First-principles data

Our DFT code (r2SCAN) predicts that B-doped diamond (C) with a dopant concentration of 10^18.82 cm⁻³, annealed at 700 °C after growth at 1700 °C and a hydrogen pressure of 10^−1 bar (remark: hydrogen from H2 or its compound with the anion, whichever gives it the lower chemical potential; an upper limit) has a log10 of the compensating charge density in cm⁻³ of 12. Our DFT code (r2SCAN) predicts that 4H-SiC, doped with 10^18.3 cm⁻³ Al, grown at 1700 °C with anion share 1 and 10^−1 bar of hydrogen, annealed at 1200 °C (remark: hydrogen from H2 or its compound with the anion, whichever gives it the lower chemical potential; an upper limit) has a log10 of the compensating charge density in cm⁻³ of 12. VASP (PBEsol) gives gallium-doped germanium grown at 800 °C with a dopant concentration of 10^20.08 cm⁻³ (remark: an upper limit) a log10 of the compensating charge density in cm⁻³ of 12. VASP (PBEsol) predicts that SnS containing 10^18.75 Tl atoms/cm³, grown at 300 °C and anion richness 1 (0 = anion-poor, 1 = anion-rich) (remark: an upper limit) has a log10 of the compensating charge density in cm⁻³ of 12. Our DFT code (r2SCAN) gives MoS2–WS2 alloy (25% WS2) doped with Ta to 10^18.5 cm⁻³, grown at 800 °C, anion share 0.6 and a hydrogen partial pressure of 10^−4 bar, with a post-growth anneal at 675 °C (remark: hydrogen from H2 or its compound with the anion, whichever gives it the lower chemical potential; an upper limit) a log10 of the compensating charge density in cm⁻³ of 12. Our DFT code (r2SCAN) predicts that MoTe2:Nb (N_Nb = 10^20.7 cm⁻³, T_growth = 800 °C, anion share = 0.6) (remark: an upper limit) has a log10 of the compensating charge density in cm⁻³ of 12. VASP (PBEsol) predicts that GaAs, doped with 10^19.5 cm⁻³ Be, grown at 480 °C with anion share 0.4 (remark: an upper limit) has a log10 of the compensating charge density in cm⁻³ of 12. VASP (PBEsol with hybrid band edges) predicts that InAs with 47% GaAs, doped with 10^16.1 cm⁻³ Zn, grown at 500 °C with anion share 0.2 and 10^−1 bar of hydrogen, annealed at 400 °C (remark: an upper limit) has a log10 of the compensating charge density in cm⁻³ of 12.